First-principles data

Task: estimate the DD-r2SCAN result for Ba on the Zr site in monoclinic ZrO2 (overall spin moment 0 μB when the defect charge is 0, 1 μB when it is -1) (remark: one charge is never the lowest (negative U); the host also self-traps holes; such values missed their lab check).
Answer: vertical optical ionization energy, hole to the valence band, initial charge state 0 5.88 eV

Task: estimate the HISS result for a vacancy of In next to a vacancy of O in bixbyite In2O3 [Ia-3] (on the In site with 6 O neighbours at a mean 2.19 Å, net spin 1 μB at charge +2 and 0 μB at charge +1) (remark: one charge is never the lowest (negative U); such values missed their lab check).
Answer: Franck-Condon photoionization energy for electron release from charge +1 3.04 eV

Task: estimate the r2SCAN result for Y on the Zr site in ordered Hf0.5Zr0.5O2 [Pc] (overall spin moment 1 μB when the defect charge is 0, 0 μB when it is -1) (remark: the same atoms are lower as another defect; the host also self-traps holes; such energies were too low in their lab check).
Answer: vertical optical ionization energy, hole to the valence band, initial charge state 0 0.90 eV

Task: estimate the r2SCAN result for the complex formed by Ge on the Si site and C on the Si site in quartz (SiO2) [P3221] (overall spin moment 1 μB when the defect charge is -1, 0 μB when it is -2) (remark: one charge is never the lowest (negative U); the same atoms are lower as another defect; such energies were too low in their lab check).
Answer: Franck-Condon photoionization energy for electron release from charge -2 2.95 eV and vertical emission energy for radiative hole capture at charge state -2 3.66 eV

Task: estimate the r2SCAN result for the complex formed by a missing As atom and Si on the As site in GaAs (spin state with total moment 1 μB for defect charge -1 and 0 μB for defect charge -2, metastable form of the defect at charge -1) (remark: one charge is never the lowest (negative U); the pair isn't bound at some charges; such energies were too low in their lab check).
Answer: Franck-Condon photoionization energy for electron release from charge -2 0.63 eV and vertical emission energy for radiative hole capture at charge state -2 0.33 eV

Task: estimate the r2SCAN result for Os on Ti's site in rutile TiO2 [P42/mnm] (net spin 0 μB at charge +4 and 1 μB at charge +3) (remark: an unsure charge correction; depends on the cell's size; the host also self-traps holes; such energies were too low in their lab check).
Answer: vertical optical ionization energy, hole to the valence band, initial charge state +4 1.05 eV